Calculations on a 2D form of W<sub>2</sub>Mo<sub>3</sub>S<sub>2</sub>Se<sub>8</sub> [Cm] (1 layer) with PET-MAD-S 1.6+D3(BJ) (machine-learned potential) yield a cleavage energy of 0.5 J/m2.
Calculations on a neutral vacancy on the Pt sublattice (VPt) (6-fold site) in Sr<sub>3</sub>Pt<sub>7</sub>Au<sub>2</sub> [C2/m] (36-atom cell) with r²SCAN+SOC yield a density of states within about 0.4 eV of the Fermi level of 0.471 states/eV per atom.
Calculations on a Co-for-Fe substitution (CoFe) (next to 4 Fe, 3 Ni and 5 Pt) in Fe<sub>5</sub>Pt<sub>4</sub>Ni<sub>4</sub> [P-1] (1 in 10) with r²SCAN yield a density of states within about 0.4 eV of the Fermi level of 0.751 states/eV per atom, a spin polarisation near the Fermi level of -66.42 %, a net spin moment of the cell of 38.76 μB and a largest spin moment on one atom of 3.263 μB.
With r²SCAN, we obtain for a Cd-for-Zn substitution (CdZn) in NaZnSeH [R-3m] (1 in 8) a lattice constant a of 3.985 Å, a lattice constant c of 32.50 Å, a mean distance from the doped site to its nearest neighbour of 1.775 Å and a change in volume per atom of 2.030 %.
With GGA-PBEsol, we obtain for Mg<sub>2</sub>AgInSe<sub>4</sub> [I-42m] a bulk modulus of 50 GPa.
With r²SCAN+rVV10, we obtain for Co<sub>2</sub>AlSi<sub>2</sub> [P-3m1] a density of states within about 0.4 eV of the Fermi level of 0.322 states/eV per atom.
With r²SCAN, we obtain for LaRhNP [P4/nmm] a lattice constant a of 3.919 Å, a lattice constant c of 8.216 Å, a density of 7.546 g/cm³, a mean distance to the nearest neighbour of 2.046 Å and a shortest distance between two atoms of 1.681 Å.
With SCAN+rVV10, we obtain for Ta<sub>8</sub>Cr<sub>15</sub>Mo [R-3m] a density of states within about 0.4 eV of the Fermi level of 0.981 states/eV per atom.
With r²SCAN+rVV10, we obtain for a Te-for-S substitution (TeS) (site 2 of 2) in MgCu<sub>2</sub>SiS<sub>3</sub>Se [Cm] (1 in 12) a calculated widest gap near the Fermi level of 1.727 eV and a calculated gap between filled and empty levels of 1.727 eV.
With HSE, we obtain for the (001) surface of K2Ag2GeSe4 [Fddd] (10.7 Å film) a mean distance to the nearest neighbour of 2.627 Å, a distance between the film's outermost nuclei of 8.160 Å and a shortest distance between two atoms of 2.358 Å.
With DFT-LDA, we obtain for an As-for-Sn substitution (AsSn) in Mo<sub>6</sub>SnSe<sub>8</sub> Chevrel phase (1 in 4) (remark: doubtful: it includes the strain energy of another functional's geometry) a substitution energy of 1.5 eV.
With GGA-PBEsol, we obtain for Tl substituting for In in Mg9InSn2 [P4/mmm] (1 in 4) a density of states within about 0.4 eV of the Fermi level of 0.390 states/eV per atom.
Calculations on neutral Mg on the Hf site (MgHf) in MgY<sub>2</sub>HfO<sub>6</sub> [R3] (40-atom cell, from the pure elements) with r²SCAN+D3(BJ) yield a defect formation energy of 8.1 eV.
With r²SCAN, we obtain for Au substituting for Pd (site 2 of 3) in Zr3Pd5 [P4/mmm] (1 in 20) a density of states within about 0.4 eV of the Fermi level of 0.553 states/eV per atom.
With SevenNet-0 (machine-learned potential), we obtain for Mn<sub>4</sub>OsSi [P2/m] a volume of 12 Å³/atom.
With optB88-vdW, we obtain for the (11-20) surface of LaRhGe [P63/mmc] (4.2 Å film) (remark: doubtful: it includes the strain energy of another functional's geometry) a surface energy of 1.2 J/m2.
With PET-OMat-S (machine-learned potential), we obtain for Ca<sub>5</sub>Mg<sub>4</sub>Al [P4/mmm] (remark: without LO-TO splitting) a top optical phonon of 207 cm-1.
Calculations on Cu4Si2Te3Se3 [P1] with r²SCAN yield a hole mass (harmonic mean over directions) of 0.220 m_e and an energy of mixing from Cu2SiSe3 and Cu2SiTe3 in the Cc structure of 17.37 meV/atom.
Calculations on neutral Re on the Pu site (RePu) in PuReB<sub>2</sub> [Pnma] (32-atom cell) with DFT-LDA yield a density of states within about 0.4 eV of the Fermi level of 1.232 states/eV per atom, a spin polarisation near the Fermi level of 9.38 %, a net spin moment of the cell of 4.076 μB and a largest spin moment on one atom of 3.924 μB.
Calculations on the (001) surface of Pb2PdCl6 [P21/c] (12.1 Å film) with HISS+SOC yield an electron affinity of 4.2 eV.
Calculations on neutral Zn on the W site (ZnW) in WZnAl<sub>2</sub> [I-4m2] (36-atom cell) with r²SCAN yield a density of states within about 0.4 eV of the Fermi level of 0.190 states/eV per atom.
With GGA-PBEsol, we obtain for CaMnOS(100) surface [Cmc2<sub>1</sub>] (9.4 Å film) (remark: not the ground state) an electron affinity of 3.1 eV.
With r²SCAN+SOC, we obtain for a B-for-Pt substitution (BPt) in 1T-PtTe<sub>2</sub> (1 in 18) a density of states within about 0.4 eV of the Fermi level of 0.356 states/eV per atom.
Calculations on a 2D form of Be<sub>2</sub>H<sub>3</sub>BO<sub>5</sub> [P1] (1 layer) with rVV10 (remark: doubtful) yield an ionization energy of 4.3 eV.
With r²SCAN, we obtain for LaRh<sub>2</sub>P<sub>2</sub> [P4/nmm] a density of states within about 0.4 eV of the Fermi level of 0.503 states/eV per atom.
Calculations on Cd substituting for Zn in SrCa2Zn2 [P4/mbm] (1 in 12) with r²SCAN yield a substitution energy of -0.2 eV.
Calculations on Pd<sub>2</sub>B(110) surface [Pnnm] (3.5 Å film) with r²SCAN+SOC yield a density of states within about 0.2 eV of the Fermi level of 0.452 states/eV per atom.
With optB88-vdW, we obtain for a Cr-for-Pd substitution (CrPd) in PdSnF<sub>6</sub> [P-31c] (1 in 6) (remark: doubtful: it includes the strain energy of another functional's geometry) a substitution energy of -5.6 eV.
With vdW-DF2, we obtain for LaCu<sub>2</sub>P<sub>2</sub>(100) surface [P4/nmm] (8.4 Å film) a work function of 4.3 eV.
Calculations on Ca<sub>2</sub>Ni<sub>3</sub>O<sub>8</sub> [C2/m] with r²SCAN yield a volume of 11 Å³/atom.
Calculations on a Cu-for-Zn substitution (CuZn) in Ba<sub>3</sub>Au<sub>2</sub>Zn<sub>2</sub>P<sub>4</sub> [P-3m1] (1 in 8) with PET-OMat-S (machine-learned potential) yield a substitution energy of 0.6 eV.
Calculations on ScZr5N6 [C2/m] with GGA-PBEsol yield a bulk modulus of 261 GPa.